Simulation summary

| Crystal | Case | Theory | Remark | Arrhenius activation energy Ea,des for desorption of the intact molecule, T = 250 °C [eV] | log10 of the rate coefficient for molecular desorption in s⁻¹ at 150 °C | log10 of the rate coefficient for molecular desorption in s⁻¹ at 250 °C | log10 of the rate coefficient for molecular desorption in s⁻¹ at 350 °C | log10 of the rate coefficient for molecular desorption in s⁻¹ at 450 °C |
|---|---|---|---|---|---|---|---|---|
| amorphous SiO2 with 4.1 OH/nm² | (2,4-dimethylpentadienyl)(ethylcyclopentadienyl)ruthenium adsorbed, lateral cell area: 1.45 nm² | transition-state theory on HSE06-D3(BJ)//r2SCAN+rVV10 | not checked against measurements; one patch of a glass that a learned potential made; the slab has a lower form | 1.21 | 3.8 | 6.6 | 8.4 | 9.8 |